crystal & space group & system & functional & remark & result \\
\hline
reaction MoO2(acac)2(g) + 2 Si2H6(g) → Mo(s) + 2 CH3CCC(CH3)O(g) + 4 SiO(g) + 7 H2(g) & - & acac: acetylacetonate & rev-vdW-DF2 & this method missed its lab check, putting depositions too far uphill & electronic energy of reaction 9.66 eV; Gibbs free energy change at 200 °C for gaseous reactants and products each at 1 bar 2.12 eV; Gibbs free energy change at 300 °C for gaseous reactants and products each at 1 bar 0.71 eV; Gibbs free energy change at 400 °C for gaseous reactants and products each at 1 bar -0.69 eV \\
breithauptite (nickel monoantimonide) & P63/mmc & J ∥ [0001] on (11-20), single crystal, Fuchs-Sondheimer-type diffuse surfaces with p = 0 & r2SCAN + a Boltzmann size-effect model & not checked against measurements; its bulk resistivity comes from a calculation that missed its lab check & electrical resistivity at T = 295 K for a square cross-section interconnect line with 5 nm width 34.6 μΩ·cm; electrical resistivity at T = 295 K for a square cross-section interconnect line with 10 nm width 22.3 μΩ·cm; electrical resistivity at T = 295 K for a square cross-section interconnect line with 20 nm width 15.6 μΩ·cm \\
amorphous InGaZnO4 & - & In atom (bonded to 5 O; 2.68 Å from the defect) at interstitial H (charge -1; as a hydroxyl; nearest metals Zn at 2.4 Å, Ga at 2.4 Å, Zn at 2.5 Å, In at 2.7 Å and In at 2.8 Å) & r2SCAN & such values missed their lab check, which had only other elements; a learned potential made the glass; metals trap two of the electrons, and in HSE06 such forms are almost never as stable as charge +1 & ¹¹⁵In quadrupolar coupling constant C_Q -331 MHz; quadrupolar asymmetry 0.12 \\
substitutional titanium on an tungsten site in a-W4N & - & site average & RPBE on r2SCAN geometries & not checked against measurements; a learned potential made the glass; other atoms move most in some hops; sites were chosen for an easy hop of the host's atom & migration energy for exchange with a neighbouring W vacancy 0.40 eV \\
Mn-doped Σ3 (112)[1-10] symmetric tilt grain boundary of fcc Cu & - & areal solute density 1/0.63 nm⁻² & r2SCAN & not checked against measurements & segregation energy to the free surface, referenced to a substitutional solute in bulk Cu, most favourable site on either fracture surface (negative favours segregation) -0.13 eV \\
bare W(110) & - & reaction HfCp(NMe2)3 → C11H22HfN3* + H* (by C-H scission; HfCp(NMe2)3 = (cyclopentadienyl)tris(dimethylamido)hafnium) at a full inhibitor layer of ethanol (bound by EtOH → C2H5O* + ½ H2; 6.7 per nm²), less one molecule per cell,, 1.48 nm² cell & rev-vdW-DF2//r2SCAN+rVV10 & not checked against measurements; its electronic state is in doubt; the inhibitors move aside, over an unknown barrier; the reference layer relaxed to a lower form & Ea from the adsorbed state 2.50 eV \\
Σ21 (111) twist grain boundary in diamond-cubic Si & - & - & r2SCAN & - & shortest Si-Si distance 2.28 Å \\
gaseous RuCl2 & - & name: ruthenium dichloride & ωB97M-V//ωB97X-D3(BJ) & - & cation relaxation energy (E_relaxed − E_neutral geometry) -0.39 eV; change in anion energy upon geometry optimization from the neutral structure -0.08 eV \\
hydroxylated monoclinic-phase ZrO2 (-111), bridging OH site density 4.5 per nm² & - & reaction (O)2Zr(C5H5)(NMe2)* + H2O → (O)2Zr(C5H5)(OH)* + HNMe2 (co-reactant's ligand exchange; following O-H* + ZrCp(NMe2)3 → O-Zr(C5H5)(NMe2)2* + HNMe2 and then O-H* + O-Zr(C5H5)(NMe2)2* → (O)2Zr(C5H5)(NMe2)* + HNMe2; the grafted Zr is bonded to three O of the surface), A = 1.33 nm² per surface cell & rev-vdW-DF2//r2SCAN+rVV10 & r2SCAN+rVV10 missed its lab check on barriers & activation barrier from the adsorbed state 0.77 eV; relative energy of the transition state (zero = separated reactants) -0.23 eV; ΔE‡_rev (adsorbed products) 1.32 eV; overall kinetic barrier for reaction and desorption (largest cumulative climb between any state and a later one) 1.17 eV \\
Ta adatom on bare InP(110) & - & any adsorbate–surface reaction included & PBEsol & the same calculation in r2SCAN+rVV10 missed its lab check; it reacts with the surface, and a lower structure may well be missing & Eb = E_slab + E_atom − E_slab+atom 6.42 eV \\
Ta5Ni4P4 & I4/m & structure optimized with r2SCAN & HSE06 & - & specific Sharvin conductance, (001) plane 0.346 ×10¹⁵ S/m²; specific Sharvin conductance, (100) plane 0.271 ×10¹⁵ S/m²; specific Sharvin conductance, (110) plane 0.273 ×10¹⁵ S/m²; specific Sharvin conductance, (101) plane 0.337 ×10¹⁵ S/m²; specific Sharvin conductance, (111) plane 0.330 ×10¹⁵ S/m² \\
w-Al0.67Sc0.33N with 6.25% Si and 2.08% compensating vacancies on the cation sublattice & - & cell relaxed to zero stress, single Al28Sc16Si3N48 SQS, all units switched together via the layered hexagonal phase & r2SCAN+rVV10 & this method missed its lab check; real films switch at far lower fields & Ec (intrinsic, max. path slope, forward) 14.4 MV/cm; backward intrinsic coercive field (maximum-slope estimate from the switching path) 17.3 MV/cm \\
Nb on Hf's site in a stack of monoclinic HfO2(001) between Ti3AlC(001) electrodes & - & 2.2 Å from the electrode's outer plane at interface 1, at a site bonded to 6 O, 7.5×10¹³ per cm² & PBEsol & one site in one model; the oxide holds a little charge at the Fermi level; only its sign was checked against measurements & change in electron barrier height, ΔΦB,n (positive = higher EWF) 0.28 eV \\
adsorbed cyclo[CH2CH2CH2CHCH] on the Si-terminated NbSi2(10-12) surface & - & - & detailed balance with unit sticking on optB88-vdW//rev-vdW-DF2 & the same calculation in rev-vdW-DF2 missed its lab check on binding energies & log10 of the desorption rate constant in s⁻¹ at 200 °C 6.9; log10 of the desorption rate constant in s⁻¹ at 300 °C 8.8; log10 of the desorption rate constant in s⁻¹ at 400 °C 10.1 \\
bare Ir(111) & - & Si atom (bonded to 3 C and Cl) of intact adsorbed SiMe3Cl, coverage 0.98 per nm² & r2SCAN on r2SCAN+rVV10 geometries & at best metastable, as a reacted form is lower & initial-state Bader charge of Si (no core hole) 2.78 e; atoms-in-molecules (AIM) charge on Si with the core vacancy present and its charge counted 1.84 e; ΔN_Bader of the adsorbate (core-hole state minus ground state, overestimates charge transfer) 0.44 \\
bixbyite diindium trioxide & Ia-3 & niobium replacing indium, 1 × 10²⁰ cm⁻³ defects in the +2 charge state on C2 indium sites, excluding phonon scattering by free carriers & r2SCAN + T-matrix and Boltzmann transport & this method missed its lab check on dopants that give free carriers; the defect's scattering is probably a little low & mean phonon scattering rate at 0.5 THz due solely to defect-induced IFC changes 0.020 ns⁻¹; mean phonon scattering rate at 1 THz due solely to defect-induced IFC changes 0.32 ns⁻¹; mean phonon scattering rate at 1.5 THz due solely to defect-induced IFC changes 1.7 ns⁻¹; mean phonon scattering rate at 2 THz due solely to defect-induced IFC changes 6.2 ns⁻¹; mean phonon scattering rate at 3 THz due solely to defect-induced IFC changes 42 ns⁻¹; mean phonon scattering rate at 4 THz due solely to defect-induced IFC changes 53 ns⁻¹ \\
BN & F-43m & Cl on N's site, charge +2, no free-carrier scattering, 1e20 defects/cm³ & HSE06 (partly with r2SCAN force constants) + T-matrix and Boltzmann transport & the same calculation in r2SCAN missed its lab check on dopants that give free carriers; the defect's scattering is probably a little low; from a small supercell, whose images affect the defect strongly & phonon thermal conductivity kph at 300 K for a Casimir length of 20 nm 56.8 W/mK; phonon thermal conductivity kph at 300 K for a Casimir length of 100 nm 139 W/mK; phonon thermal conductivity kph at 300 K for a Casimir length of 1000 nm 276 W/mK \\
H_i in a-In-Ga-Zn-O (In:Ga:Zn = 2:2:1) & - & site average & HISS & a learned potential made the glass; not checked against measurements; in r2SCAN it would probably ionise first at some sites & smallest activation energy for an elementary H jump between metal cations, charge state -1 0.73 eV \\
Ti(OMe)4 adsorbed on α-quartz SiO2(0001) with 9.7 geminal silanols per nm² & - & molecular adsorption, coverage 0.70 nm⁻² & r2SCAN+rVV10 & - & length of the shortest adsorbate-to-surface Ti-O bond 2.34 Å; closest H···O hydrogen-bonding contact, surface O-H as donor 1.60 Å; largest-magnitude change in Ti-O bond length on adsorption (signed) 0.077 Å; largest-magnitude change in C-O bond length on adsorption (signed) 0.013 Å \\
substitutional N on the O site in amorphous In-Ga-O (In:Ga = 1:2) & - & O site, d(O–Ga) = 1.84, 1.88 Å and d(O–In) = 2.17 Å in the pristine structure, EF = E_CBM, chemical potentials from ½N2 and ½O2 & HSE06 & a learned potential made the glass; not checked against measurements, and a related check on crystals missed; a single hole may be bound too weakly; one site in one model & formation energy at charge 0 4.74 eV \\
interstitial Cl in amorphous In-Ga-Zn oxide (In:Ga:Zn = 5:1:3) & - & at a site where it rests at charge -1 as a chloride ion, with Cl bonded to Zn at 2.24 Å, Zn at 2.62 Å, In at 2.64 Å, Fermi level at the conduction band minimum, against ½Cl2 & DD-PBE0 & a learned potential made the glass; not checked against measurements; one site in one model; includes a lasting rearrangement of the glass & formation energy at charge -1 -0.97 eV \\
clean Ru(0001) & - & surface Ru atom (bonded to 9 Ru, and to Ti of the adsorbate; 0.1 Å below the adsorbate-free surface's top heavy atom) beside intact adsorbed TiCl4, 0.99 nm⁻² coverage & r2SCAN+rVV10 & - & smallest bonded Ru–Ru distance 2.56 Å; maximum Ru–Ru bond length 2.73 Å; r(Ru_surf–Ti_ads) 2.18 Å \\
amorphous oxide with a metal composition of In:Ga:Zn = 1:2:1 & - & O atom (neighbours Ga at 1.86 Å (which has 3 O), Ga at 1.95 Å (4 O), In at 2.16 Å (5 O); 1.93 Å from the defect) at an O vacancy holding one H (charge 0; as H on metal; the missing O was bonded to 1 In, 1 Ga and 1 Zn; nearest metals In at 2.0 Å, Zn at 2.1 Å, Ga at 2.5 Å, Ga at 3.2 Å and Zn at 3.5 Å) & LAK on r2SCAN geometries & a learned potential made the glass; this form is never the stable one in HSE06 & integrated s spin density within the atom's PAW sphere 0.004 electrons; p spin population ρp inside the atom's PAW sphere 0.070 electrons \\
HfO2 on SiO2 (both amorphous) & - & O atom (bonded to 1 Si at 1.61 Å and 1 Hf at 1.94 Å with an angle of 135°; 2.8 Å from the defect's centre; 0.4 Å into the amorphous SiO2 from the interface) at an O vacancy (charge 0; 0.3 Å into the amorphous HfO2 from the interface) in a stack & PBEsol ΔSCF on HSE06 geometries & atoms' shifts narrowly missed their lab check; one small model of the interface; includes this model's interface dipole & O 1s core-level shift with respect to the mean binding energy in the interior of a-HfO2 without the defect 0.05 eV; ΔE_init(O 1s) relative to the mean binding energy inside defect-free a-HfO2 -0.58 eV; O 1s binding energy shift arising from final-state effects, relative to the average line inside the amorphous HfO2 in the absence of the defect 0.63 eV \\